DFT results

Q: What does HISS give for the (100) surface of TaV4Ga3 (Immm) (8.5 Å film)?
A: The density of states N(E) averaged over approximately EF ± 0.2 eV is 0.415 states/eV per atom.